Q: What does HSE06 give for the Mn-B pair (MnGa–BGa) in gallium mononitride (GaN) (charge -1, spin 5/2, about C1 symmetry, nucleus: Ga with 4 N at 1.91 to 1.96 Å, 3.2 Å from the atom with the most spin)?
A: The ⁶⁹Ga quadrupole coupling constant is -9.27 MHz, the quadrupolar asymmetry parameter η_Q is 0.18, the site spin magnetisation (Voronoi-cell integration) is 0.006 electrons, the PAW-sphere s spin population of the atom is 0.002 electrons, the p-orbital spin population in the atom's PAW sphere is 0.002 electrons and the d-orbital spin population in the atom's PAW sphere is 0.002 electrons.